compound; symmetry; system; functional; result
YLuO3; Pnma; -; HSEsol; "strong-absorption onset (α = 10 μm⁻¹) 6.823 eV; reflectivity R(λ = 589 nm) 11.78 %; n(589 nm) 2.045; extinction coefficient at 589 nm 0.000; n(193 nm) 2.675; extinction coefficient at 193 nm 0.056"
Rb2P3; Fmmm; neutral H interstitial, 30-atom cell; DFT (r2SCAN); "total spin magnetic moment of the cell 1 μB; highest spin magnetic moment among all atomic sites 0.129 μB"
MoRu6Al5(001) slab; Immm; 19.0 Å film; HISS; calculated band gap 0.00 eV
La3LuO6; R-3; substitutional S on the O site (site 1 of 2), 1 in 24; hybrid DFT (HSE06); "lattice parameter a 10.09 Å; unit cell dimension c 11.85 Å; average nearest-neighbor distance at the 4-coordinate dopant site 2.812 Å; volume change per atom 1.277 %"